First-principles data

Compound	Symmetry	Case	Functional	Remark	Result
Zr3GeO8	No. 121	Sb dopant on a Ge site	r²SCAN with HSE06 band edges	-	luminescence band width at 300 K for capture of a hole by the defect with charge -1 0.68 eV
BaSc2Si3O10	P21/m	K on Ba's site	r²SCAN with HSE06 band edges	further charges may be stable	emission linewidth at 300 K for electron capture by the 0 charge state 0.79 eV